Calculated properties

formula; space group; case; theory; remark; result
amorphous indium zinc oxide with an atomic In:Zn ratio of 1:1; -; "O atom (neighbours Zn at 1.92 Å (which has 3 O), In at 2.21 Å (6 O), In at 2.22 Å (5 O), In at 2.48 Å (4 O); 2.47 Å from the defect) at an O vacancy holding one H (charge +1; as H on metal; the missing O was bonded to 1 In and 2 Zn; nearest metals Zn at 1.8 Å, In at 2.1 Å, Zn at 2.4 Å, Zn at 3.4 Å and Zn at 3.5 Å)"; LAK ΔSCF on r2SCAN geometries; "not checked against measurements; a learned potential made the glass; the structure isn't a minimum in HSE06; without the cell's charged background, about 0.2 eV higher per unit of positive charge"; core-level O 1s binding-energy shift (relative to its element's mean in the defect-free film) 0.14 eV
near-interface oxygen vacancy in the Al2O3/In-terminated InP(001) stack; -; 0.1 Å into the amorphous Al2O3 from interface 1, the upper cation-terminated (001) face of InP against Al2O3, total charge 0, reaction: the O vacancy + H2 → 2 H on its cations; HSE06; "one path at one site in one model; the products have a lower arrangement; not checked against measurements"; energy of the final state relative to the neutral site alone and H2 in the gas 0.67 eV
a-HfO2/a-In3GaZn2O8 stack; -; "In atom (bonded to 4 O at 2.06 to 2.35 Å and 1 In at 2.82 Å; 2.0 Å from the defect's centre; 3.8 Å into the amorphous In3GaZn2O8 from the interface) at an O vacancy (charge 0; 4.0 Å into the amorphous In3GaZn2O8 from the interface) in a stack"; HSE06 ΔSCF; "atoms' shifts narrowly missed their lab check; one small model of the interface; includes a wider rearrangement of the stack; atoms move off their sites; the defect has rebonded away from its first site"; core-level In 3d binding-energy shift (relative to the same atom without the defect) -0.49 eV
zircon-type HfSiO4; -; complex of a Hf vacancy defect and antisite Si on the Hf sublattice, charge -1, spin 1/2, about C1 symmetry, nucleus: Hf with 8 O at 2.08 to 2.30 Å, 4.24 Å from the atom with the most spin; PBEsol on HSE06 geometries; the isotropic part lacks core polarization; "isotropic ¹⁷⁷Hf hyperfine coupling a -1.51 MHz; axial ¹⁷⁷Hf hyperfine coupling b (A∥ = a + 2b) 0.15 MHz"
Si; -; complex of C in an interstitial position and a substitutional Sn dopant, charge -1, Cs symmetry, local vibrational mode: the highest of 4 found about its light atoms; r²SCAN; the defect has a further local mode, which wasn't calculated; isotope shift of the harmonic wavenumber (¹³C in place of ¹²C at the defect's C) -33.4 cm-1
3C-SiC; -; complex of a C vacancy defect and substitutional P on the Si site, 3C polytype, charge +2, spin 1/2, about C3v symmetry, nucleus: Si with 4 C at 1.88 to 1.89 Å, 4.43 Å from the atom with the most spin, mean of 3 alike; HSE06; the isotropic part lacks core polarization; "principal ²⁹Si hyperfine value (smallest in size) -4.98 MHz; principal ²⁹Si hyperfine value (middle in size) -5.17 MHz; principal ²⁹Si hyperfine value (largest in size) -6.41 MHz"
β-Si3N4 (10-10) surface without adsorbates; -; "C atom (bonded to 3 H and Si; C-Si 1.86 Å) of intact adsorbed SiMe3Cl, coverage 0.76 × 10¹⁴ cm⁻²"; r2SCAN on r2SCAN+rVV10 geometries; at best metastable, as a reacted form is lower; "Bader charge of C (ground state) -0.76 e; Bader charge of C (with the core hole, counting its charge) -1.43 e; adsorbate's gain of Bader electrons with the core hole (which overstates the charge transfer) 0.10"
the reaction Si(CH3)(CHCH2)* → SiCHCH2* + CH3* on Al/Cu-terminated η2-CuAl(001) (axes b < c < a); -; -; harmonic transition-state theory on RPBE//rev-vdW-DF2; -; "log10 of the forward rate constant in s⁻¹ (200 °C) 1.3; log10 of the forward rate constant in s⁻¹ (300 °C) 3.4; log10 of the forward rate constant in s⁻¹ (400 °C) 4.8; log10 of the backward rate constant in s⁻¹ (300 °C, per site at unit coverages) 4.8"
a-ZrO2/a-Al2O3 stack; -; "Zr atom (bonded to 1 H at 2.01 Å and 7 O at 2.08 to 2.48 Å; bonded to the added H; 4.9 Å into the amorphous ZrO2 from the interface) at interstitial H (charge -1; 5.2 Å into the amorphous ZrO2 from the interface) in a stack"; r2SCAN ΔSCF on HSE06 geometries; "atoms' shifts narrowly missed their lab check; one small model of the interface; includes a wider rearrangement of the stack"; core-level Zr 3d binding-energy shift (relative to the mean line inside the amorphous ZrO2 without the defect) -0.45 eV
ZrSiO4; I41/amd, #141; Ni in an interstitial position; r2SCAN with HSE06 band edges; "a lower state may be missing; such peaks were too low in GaN"; emission peak if radiative (hole capture at charge +1) 2.02 eV
the aqueous cleavage of the Si-O bond of SiF3-OSiH3 (a cluster model of SiO2) by HF2⁻; -; no further explicit waters, etchant at 1 mol/L, associative path; PBE0-D3(BJ)/SMD//B3LYP-D4; "this method missed its lab check; the change with temperature is unreliable; with so few waters the barrier may be far off"; log10 of the Eyring rate per bond in s⁻¹ (80 °C, 1 mol/L of etchant) 3.6
amorphous SiO2 with surface densities of 2.1 OSi(CH3)3 and 2.1 OH per nm²; -; "surface Si atom (bonded to O and 2 C, and to C of the adsorbate; 1.8 Å below the adsorbate-free surface's top heavy atom) beside reacted CO (turned into C2H3O (with CH3 from the slab, on Si)), coverage 0.69 × 10¹⁴ cm⁻²"; HSE06 ΔSCF on r2SCAN+rVV10 geometries; "its lab check passed, but had no case like this; one small patch, and a learned potential made the glass; the surface is metastable, as it has a lower form; other products may be lower"; "core-level Si 2p3/2 binding energy (from the vacuum level of the adsorbate-free surface, calibrated to one measured line) 105.89 eV; core-level Si 2p3/2 binding-energy shift (relative to the substrate's own line) -2.54 eV"
Mo(110), with half a layer of O in threefold hollows (2×1); -; "C atom (in C4H9O; bonded to O and 3 C) of reacted Hf(OtBu)4 (split into C12H27HfO3 (on O) and C4H9O (on Mo)), coverage 0.55 per nm²"; r2SCAN ΔSCF on r2SCAN+rVV10 geometries; "its lab check passed, but had no case like this; other products may be lower"; core-level C 1s binding energy (from the Fermi level, calibrated to one measured line) 286.03 eV
ordered AlSb0.75As0.25; P-43m, #215; substitutional C on the As site, ordered phase of the alloy, optimal growth conditions for incorporation, chemical potentials of 0 eV (C) and -0.82 eV (As) relative to their elemental references; r2SCAN+rVV10 with HSE06 band edges; not checked against measurements; "formation energy with Fermi level at valence band top (charge 0) 2.12 eV; formation energy with Fermi level at valence band top (charge -1) 2.20 eV; formation energy with Fermi level in mid gap 1.49 eV"
α-quartz GeO2; -; interstitial B (B_i) diffusion, path: the lowest for long-range travel along one line, charge +3; PBEsol; "depends on the cell's size; not checked against measurements"; migration barrier 0.58 eV
SiH3CH3(ads) → CH3(ads) + SiH3(ads) on NbSi2(10-12) (Si termination, Br precoverage 6.5 nm⁻²); -; cell cross-section 1.53 nm^2; optB88-vdW//rev-vdW-DF2; "the same calculation in rev-vdW-DF2 missed its lab check on clean surfaces' barriers; the surface itself rearranges; the layer rearranges into a higher form than its reference, and a lower one may exist"; "reverse activation barrier from the separately adsorbed products 1.58 eV; energy of the transition state relative to the gas-phase reactant 1.53 eV"
the aqueous equilibrium [Pt(OH)4(H2O)2] + C2H3N3 ⇌ [Pt(C2H3N3)(OH)4(H2O)] + H2O; -; ligand, in any protonation state: 1,2,4-triazole; r2SCAN-D4/SMD//B3LYP-D4 with 12 explicit outer waters; not checked against measurements, and ωB97M-V/SMD's mean absolute error on binding constants is 2.5 log units; log10 of the equilibrium constant at 25 °C 8.2
the aqueous cleavage of the Sn-O bond of Sn(CH3)(OH)2-OSn(OH)2CH3 (a cluster model of a tin-oxo resist) by H2O2 (keeping its O-O bond); -; 3 further explicit waters, etchant at 1 mol/L, a path on which the metal first binds the new group; ωB97M-V/SMD//B3LYP-D4; "this method missed its lab check; includes the metal's uptake of water; the metal may hold too few waters; forms with a further bridge, which can be much lower, were left out"; "Gibbs energy of the reactant complex relative to the separated reactants (25 °C) -13.5 kJ/mol; Gibbs energy of the first transition state relative to the separated reactants (Sn-O forms, 25 °C) -3.7 kJ/mol; Gibbs energy of the first intermediate relative to the separated reactants (with the bond whole and a new group other than water on the metal, 25 °C) -12.2 kJ/mol; Gibbs energy of the second transition state relative to the separated reactants (H transfer, 25 °C) -4.0 kJ/mol; Gibbs energy of the second intermediate relative to the separated reactants (with the bond whole and a new group other than water on the metal, 25 °C) -12.2 kJ/mol; Gibbs energy of the third transition state relative to the separated reactants (Sn-O breaks, 25 °C) 0.0 kJ/mol"
monoclinic HfO2(010) between Mo(110) electrodes with 5.6 more O per nm²; -; "O atom (bonded to 2 Hf at 2.02 to 2.06 Å and 1 Mg at 2.06 Å; bonded to the added Mg; 4.5 Å into the monoclinic HfO2(010) from the electrode's outer plane) at Mg on Hf's site (3.2 Å into the monoclinic HfO2(010) from the electrode's outer plane) in a stack"; PBEsol ΔSCF on r2SCAN geometries; "atoms' shifts narrowly missed their lab check; one small model of the interface; the shift's zero is unsure by a few tenths of an eV"; "core-level O 1s binding-energy shift (relative to the mean line 3 to 5.5 Å from the metal in the monoclinic HfO2(010) without the defect) -0.74 eV; initial-state part of the O 1s shift (relative to the mean line 3 to 5.5 Å from the metal in the monoclinic HfO2(010) without the defect) -0.94 eV; final-state (screening) part of the O 1s shift (relative to the mean line 3 to 5.5 Å from the metal in the monoclinic HfO2(010) without the defect) 0.20 eV"
thermal atomic layer deposition of Rh on Rh(100) from Rh(CH2CHCH2)3 and HCOOH, with Rh(CH2CHCH2)3 dosed first; -; doses: 10 Pa for 2 s then 100 Pa for 10 s, with 5 s purges; a mean-field microkinetic model on rev-vdW-DF2 (worse than guessing on published processes); "this model missed its lab check; the precursor already loosens a ligand as it lands; the model has no sink for the precursor's carbon, so any that stays limits growth; saturation is unsure, as dense layers rebuild the surface; self-limited growth; the cycles swing, perhaps falsely, and their mean is taken"; net Rh growth per cycle (400 °C) 0.56 atoms/nm²
(CH3)2NNH2* → N(CH3)2* + NH2* on PF3-precovered Ir(111) (2.9 PF3/nm²); -; cell cross-section 1.03 nm^2; rev-vdW-DF2; this method missed its lab check on clean surfaces' barriers; "activation barrier from the adsorbed reactant 0.25 eV; energy of the transition state less that on the clean surface, both relative to the gas -0.08 eV"
Sr,Nb-codoped polar orthorhombic HfO2 (Pca2₁) with 3.12% Sr and 6.25% Nb on the cation sites; -; fully relaxed Hf29Nb2SrO64 supercell, one special quasi-random structure; r2SCAN+rVV10; -; "mean Bader charge of Nb 2.88 e; mean Bader charge of Hf 2.73 e; mean Bader charge of Sr 1.59 e; mean Bader charge of O -1.35 e"
H2O* → OH* + H* on O-precovered, Si-terminated Mo3Si(110) (17.7 O/nm²); -; cell cross-section 1.35 nm^2; RPBE//rev-vdW-DF2; "the surface itself rearranges; the layer rearranges into a lower form than its reference; the layer has a lower arrangement that the search missed; the barrier may be far too high, as the path may not begin at the reactant's lowest pose; counts from the reactant's rearranged layer; the top may be too high, as its layer is in a higher form than the reactant's; may include a further rebuilding of the surface; only an estimate, as no saddle converged"; activation barrier from the adsorbed reactant 2.73 eV
amorphous indium zinc oxide with an atomic In:Zn ratio of 2:1; -; O atom (bonded to 4 In at 2.08 to 2.32 Å), no defects, quench #4; r2SCAN with semicore states; "such values missed their lab check; a learned potential made the glass"; quadrupole coupling C_Q of ¹⁷O 3.48 MHz
beta-Ga2O3; -; complex of substitutional Sn on the Ga site and substitutional Mg on the Ga site, charge +1, spin 1/2, on the Ga site with 6 O at a mean 2.00 Å and the Ga site with 6 O at a mean 2.00 Å, about C1 symmetry, nucleus: O with 3 Ga at 1.85 to 1.93 Å, 2.76 Å from the atom with the most spin; PBEsol on HSE06 geometries; -; "isotropic ¹⁷O hyperfine coupling a -3.68 MHz; axial ¹⁷O hyperfine coupling b (A∥ = a + 2b) -9.68 MHz; quadrupole coupling eQVzz/h of ¹⁷O 5.87 MHz; net spin on the atom (in its Voronoi cell) 0.060 electrons"
amorphous indium gallium oxide with an atomic In:Ga ratio of 1:5; -; "Ga atom (bonded to 4 O; 3.22 Å from the defect) at an O vacancy holding one H (charge +1; as H on metal; the missing O was bonded to 1 In and 2 Ga; nearest metals Ga at 1.6 Å, In at 2.3 Å, Ga at 2.7 Å, Ga at 2.9 Å and Ga at 3.2 Å)"; r²SCAN; "such values missed their lab check; a learned potential made the glass; includes a lasting rearrangement of the glass; the sign means little, as η is near 1"; "quadrupole coupling C_Q of ⁷¹Ga -17.5 MHz; field-gradient asymmetry η 0.90"
bare non-crystalline Al2O3; -; "Cl atom (bonded to Al, and to Al of the surface; Cl-Al 2.61 Å, Cl-surface Al 2.18 Å) of intact adsorbed AlCl3, coverage 0.90 × 10¹⁴ cm⁻²"; r2SCAN ΔSCF on r2SCAN+rVV10 geometries; "its lab check passed, but had no case like this; one small patch, and a learned potential made the glass; partly dissociated, with a bond stretched by over 18%; a bond of the surface opens"; core-level Cl 2p3/2 binding energy (from the vacuum level of the adsorbate-free surface, calibrated to one measured line) 205.50 eV
the reaction 11/8 Mo5Si3(s) + MoF6(g) → 21/8 Mo3Si(s) + 3/2 SiF4(g); -; -; optB88-vdW//rev-vdW-DF2; this method missed its lab check, putting depositions too far uphill; "electronic reaction energy -5.17 eV; reaction free energy with each gas at 1 bar (200 °C) -5.44 eV; reaction free energy with each gas at 1 bar (300 °C) -5.49 eV; reaction free energy with each gas at 1 bar (400 °C) -5.55 eV"
near-interface V_As plus H for Al2O3 on Ga-terminated GaAs(001); -; 1.7 Å inside GaAs from interface 1, the cation-terminated top GaAs (001) surface capped by Al2O3; HSE06; "one site in one model; its depth differs with its charge"; "net spin moment (charge state -2) 0.00 μB; length of the H atom's shortest bond, to Ga (charge state -2) 1.714 Å; intrinsic atomic orbital (IAO) charge of the H atom (charge state -2) -0.14 e"
gaseous BBr2OH; -; -; ωB97X-D3(BJ); -; dipole moment 1.79 D
amorphous 1:3:2 indium-gallium-zinc oxide; -; O atom (neighbours Ga at 1.80 Å (which has 4 O), Zn at 1.94 Å (4 O), Zn at 1.98 Å (4 O)), no defects, quench #8; r²SCAN; "not checked against measurements; a learned potential made the glass"; initial-state O 1s binding-energy shift (relative to its element's mean in the defect-free film) -0.26 eV
amorphous indium gallium oxide (3:1 In:Ga) with one O replaced by Cl; -; -; HSE06; "a learned potential made the glass; not checked against measurements; a lower hop is often missed; one hop doesn't show how mobile it is"; standard deviation over sites of the lowest single-hop barrier (charge +1, Cl moves to another place) 0.49 eV